Computed values

Zr2MnRh, (110) film, about 11 Å thick / optB88-vdW / density of states within about 0.2 eV of the Fermi energy 0.786 states/eV per atom / spin polarisation near the Fermi level -41.90 % / max. atomic spin moment m_s 2.194 μB
rhombohedral FePt₂Au (#166), (112̄0) face, thickness t = 8.3 Å / HSE12s / density of states within about 0.2 eV of the Fermi energy 0.274 states/eV per atom / spin polarisation near the Fermi level -24.65 % / max. atomic spin moment m_s 3.573 μB
cubic Nb₃Rh (#225), (110) face, thickness t = 6.8 Å / BEEF-vdW / density of states within about 0.2 eV of the Fermi energy 1.136 states/eV per atom
tetragonal Y₄ScAs₅ (#87), (001) face, thickness t = 8.5 Å / LDA / density of states within about 0.2 eV of the Fermi energy 0.108 states/eV per atom
orthorhombic MgNiSi (#62), (010) face, thickness t = 9.9 Å / HSE12s / density of states within about 0.2 eV of the Fermi energy 0.334 states/eV per atom
hexagonal TaFeB (#189), (101̄0) face, thickness t = 10.2 Å / HSE06 / density of states within about 0.2 eV of the Fermi energy 0.255 states/eV per atom / spin polarisation near the Fermi level -3.96 % / max. atomic spin moment m_s 2.899 μB
tetragonal Mn₃Au₄ (#139), (110) face, thickness t = 4.7 Å / GAM (remark: not the ground state) / density of states within about 0.2 eV of the Fermi energy 0.549 states/eV per atom / spin polarisation near the Fermi level -42.65 % / max. atomic spin moment m_s 4.245 μB
Sn3CuO4 (Amm2), sheet, 2 layers / r2SCAN+rVV10 / density of states within about 0.2 eV of the Fermi energy 0.167 states/eV per atom
tetragonal AgCu₅Zn₄ (#123), (110) face, thickness t = 8.3 Å / HSE06 (remark: doubtful: the cells may differ in a second way, such as a distortion that only some of them made, so their differences needn't come from the stated change) / density of states within about 0.2 eV of the Fermi energy 0.275 states/eV per atom
tetragonal TiPd₂ (#139), (001) face, thickness t = 12.9 Å / r2SCAN+SOC / density of states within about 0.2 eV of the Fermi energy 0.841 states/eV per atom
HfTi2C3 (I4/mmm) / HSEsol / density of states within about 0.2 eV of the Fermi energy 0.095 states/eV per atom
Hf2S (P63/mmc), (11-20) surface, 6.7 Å film / PBEsol / density of states within about 0.2 eV of the Fermi energy 0.769 states/eV per atom
triclinic CuClI (#2), (100) face, thickness t = 12.1 Å / r2SCAN / density of states within about 0.2 eV of the Fermi energy 0.946 states/eV per atom
AgCu2 (I4/mmm), (110) surface, 5.7 Å film / HSE06 / density of states within about 0.2 eV of the Fermi energy 0.264 states/eV per atom
tetragonal MgYAu₂ (#123), (110) face, thickness t = 7.2 Å / HSE12s / density of states within about 0.2 eV of the Fermi energy 0.455 states/eV per atom
V3Ru3Ga2 (R3m), (11-20) surface, 6.3 Å film / r2SCAN / density of states within about 0.2 eV of the Fermi energy 0.806 states/eV per atom